Simulation summary

GAM predicts that Ba3Sr3AsP2Br3 (Cm, monoclinic) (remark: doubtful: it includes the strain energy of another functional's geometry) has an enthalpy of formation of -1.31 eV/atom.
r²SCAN+SOC predicts that ReRh2 (Cmcm, orthorhombic) (-2% isotropic strain within the (010) plane) has an average volume per atom of 13.5 Å3/atom.
hybrid DFT (HSE06) predicts that Zr2TiAu (P4/mmm, tetragonal) has an enthalpy of formation of -0.28 eV/atom.
HSE12s gives Ni2CuGa (P4/mmm, tetragonal) a DOS near E_F (about ±0.2 eV) of 0.192 states/eV per atom.